When the aqueous oxidation of the Ge-Ge bond of GeH2(GeH3)-GeH3 (a cluster model of germanium) by H2O2 with HF (3 further explicit waters, etchant at 1 mol/L, its parts already together, one-step oxidation) is calculated with ωB97M-V/SMD//B3LYP-D4 (remark: this method missed its lab check; B3LYP-D4 and ωB97M-V disagree, so the saddle may be misplaced; probably too high, as this functional overestimates saddles with a long O-O bond; ωB97M-V's barriers for Ge and SiGe are far above those from measured etch rates), the continuum solvation part of the Gibbs energy barrier at 25 °C is -2.5 kJ/mol, the zero-point part of the Gibbs energy barrier at 25 °C is -8.2 kJ/mol, the thermal enthalpy part of the Gibbs energy barrier at 25 °C is 3.6 kJ/mol and the entropic (-TΔS) part of the Gibbs energy barrier at 25 °C is 45.0 kJ/mol.